Simulation summary

GaTi4N3 in P63/mmc
functional: r²SCAN
unscreened plasma energy of free electrons: 1.71 eV
lowest plasmon: 13.70 eV
plasmonic quality −ε1/ε2 at 633 nm: 0.38
sunlight absorbed by an opaque piece: 38 %
daylight through a 10 nm film: 24 %
width of hyperbolic range: 0.00 eV

cubic Pr21Fe8C12Bi7 in Fm-3m, no. 225
functional: r²SCAN
unscreened plasma energy of free electrons: 0.96 eV
lowest plasmon: 13.47 eV
sunlight absorbed by an opaque piece: 55 %
daylight through a 10 nm film: 34 %
mean interband ε2 from 800 to 2500 nm: 22

ScHfIrPt in F-43m
functional: r²SCAN
unscreened plasma energy of free electrons: 6.37 eV
lowest plasmon: 12.90 eV
plasmonic quality −ε1/ε2 at 633 nm: 1.3
sunlight absorbed by an opaque piece: 36 %
daylight through a 10 nm film: 61 %
mean interband ε2 from 800 to 2500 nm: 22

tetragonal CrMnNi2 in I-4m2, no. 119
functional: r²SCAN
unscreened plasma energy of free electrons: 3.73 eV
least unscreened plasma energy over polarisations: 3.38 eV
lowest plasmon: 12.34 eV
sunlight absorbed by an opaque piece: 41 %
daylight through a 10 nm film: 14 %
width of hyperbolic range: 0.00 eV